| crystal | space group | case | functional | result |
|---|---|---|---|---|
| Ru3PtAl4(11-20) | R-3m | 6.3 Å slab | DFT-PBEsol | electron work function 4.8 eV |
| Ca3Mg7Ag4 | C2/m | indium dopant on a magnesium site (site 2 of 4), 1 out of 21 | DFT-r2SCAN | unit-cell edge length a 16.79 Å; unit-cell parameter b 4.537 Å; cell parameter along the c axis 10.53 Å; ⟨d_NN⟩ (dopant site, 3-fold coordination) 2.908 Å; lattice volume change on a per-atom basis -0.112 % |
| ZrSnS3Se | Pmn21 | - | r²SCAN+D3(BJ) | conduction-band effective mass 0.50 m_0 |
| Ag2AuVS4 | I-42m | (100) surface, 5.5 Å film | DFT-PBEsol | valence band maximum below the vacuum level 5.8 eV |